DFT results

Within HSE, a C dangling bond (backed by three Si, a C adatom over a second-layer C) with added Cl near the interface of SiO2 on the polar faces of 4H-SiC (0.4 Å into the amorphous SiO2 from interface 1, the Si face, (0001), of 4H-SiC against SiO2) (remark: one site in one model; a metastable level; a lower structure may be missing; a nearby site is lower; a lower state of another sort isn't counted; this method missed its lab check) is found to have a Fermi level above the 4H-SiC VBM at which charge states +1 and 0 have equal formation energy of 0.12 eV.